In2 S1 Se1 (R3m, no. 160) was studied in optB88-vdW (remark: doubtful: it includes the strain energy of another functional's geometry), where its E_f equals -0.5 eV atom⁻¹.